Simulation summary

formula; case; functional; remark; thermochemical threshold energy at 0 K [eV]
gas-phase reaction e + ZrCl₄(AsH₃) → ZrCl₃(AsH₃) + Cl⁺ + 2e; -; CCSD(T)//ωB97X-D3(BJ); not checked against measurements; 17.65
the gas-phase dissociative electron attachment e⁻ + AsH2(NiPr2) → AsH2 + NiPr2⁻; -; ωB97M-V//ωB97X-D3(BJ); not checked against measurements; 1.42
polar dissociation of an isolated TaF₄(NH₂) molecule to TaF₃(NH₂)⁺ and F⁻ by electron impact; -; CCSD(T)//ωB97X-D3(BJ); not checked against measurements; 9.72
gas-phase dissociative ionization e⁻ + Hf(NMe2)2 → Hf(NMe2) + NMe2⁺ (rearranged) + 2 e⁻; -; r²SCAN-D4//ωB97X-D3(BJ); not checked against measurements; 9.68
gas-phase dissociative electron attachment e⁻ + Nb(NtBu)F → NbF⁻ + NtBu; -; CCSD(T)//ωB97X-D3(BJ); "not checked against measurements; some of this molecule's thresholds have a large triples correction; a ground state's spin is unsure"; 4.60
the gas-phase dissociative electron attachment e⁻ + nacnac → CH3NCCHC(CH3)NCH3 + CH3⁻; parent molecule: the neutral radical of the N,N'-dimethyl-2,4-pentanediiminato ligand; CCSD(T)//ωB97X-D3(BJ); not checked against measurements; 1.62
the gas-phase dissociative ionization e⁻ + Te(NHMe)(NEtMe) → Te(NEtMe) + NHMe⁺ (rearranged) + 2 e⁻; -; PBE0-D3(BJ)//ωB97X-D3(BJ); not checked against measurements; 7.98
gas-phase dissociative electron attachment e⁻ + InCl2(iPr-amd) → InCl(iPr-amd) + Cl⁻; iPr-amd: N,N'-diisopropylacetamidinato; PBE0-D3(BJ)//ωB97X-D3(BJ); not checked against measurements; 0.51
the gas-phase ion-pair formation e⁻ + InMe2(NEtMe) → InMe(NEtMe)⁺ + CH3⁻ + e⁻; -; CCSD(T)//ωB97X-D3(BJ); not checked against measurements; 8.60
the gas-phase dissociative ionization e⁻ + TeMePh → TePh⁺ + CH3 + 2 e⁻; -; B2GP-PLYP-D3(BJ)//ωB97X-D3(BJ); not checked against measurements; 10.00
the gas-phase ion-pair formation e⁻ + Te(NH2)(OtBu) → Te(OtBu)⁺ + NH2⁻ + e⁻; -; B2GP-PLYP-D3(BJ)//ωB97X-D3(BJ); not checked against measurements; 9.54
the gas-phase dissociative electron attachment e⁻ + Co(C2Me2)(CO)2(NO) → Co(C2Me2)(CO)2 + NO⁻; C2Me2: 2-butyne; ωB97M-V//ωB97X-D3(BJ); "not checked against measurements; spin-contaminated"; 0.72